SevenNet-l3i5 (machine-learned potential) gives K1 Na1 Rb1 Sb1 (No. 187) a cell volume per atom of 40 Å3/atom.
r²SCAN predicts that Cd3Mg2Se3Te2 (R3m) (at 4 GPa) has a N(E) within ~0.2 eV of EF of 0.111 states/eV per atom.
PET-OMAD-S (machine-learned potential) predicts that Cu1 Ga4 In1 Se8 (No. 111) has a ΔEf of -0.5 eV per atom.
LDA predicts that Co7 Ir5 (No. 156) (remark: not the ground state) has a calculated bandgap energy of 0.0 eV.
SevenNet-0 (machine-learned potential) gives Ba1 Ge1 Mg4 Si2 (No. 123) a Voigt–Reuss–Hill shear modulus of 20.73 GPa, an E_Hill of 54.41 GPa, an elastic stiffness c11 of 81.10 GPa, an elastic stiffness c12 of 28.46 GPa, an elastic stiffness c13 of 34.72 GPa and an elastic stiffness c33 of 77.06 GPa.
GGA-PBEsol predicts that In1 La1 Se2 (No. 6) has a cell volume per atom of 25 Å3/atom.
MACE-MPA-0 (machine-learned potential) predicts that Cd1 Mg1 S2 (No. 123) has an elastic stiffness c44 of 36.48 GPa, a Poisson's ratio (Hill) of 0.290, a polycrystalline longitudinal sound velocity of 5.436 km s⁻¹, a polycrystalline shear wave velocity of 2.957 km s⁻¹ and a Debye temperature derived from elastic moduli of 364.7 K.
r²SCAN gives La3YIn4 (P4/mmm) a cell volume per atom of 30 Å3/atom.
HSEsol predicts that Rh4 Sc2 Sn1 Zn1 (No. 166) has a calculated bandgap energy of 0.0 eV.
LDA predicts that YGaBr6 (Fm-3m) has an electron band mass of 0.24 m_e.
LDA gives Pt3 Se6 Te2 V1 (No. 156) (+1% [11-20] uniaxial strain) (remark: doubtful: the cells may differ in a second way, such as a distortion that only some of them made, so their differences needn't come from the stated change) a N(E) within ~0.4 eV of EF of 0.462 states/eV per atom.
r²SCAN predicts that C5 Ge4 Si1 (No. 8) has a ΔEf of 0.6 eV per atom.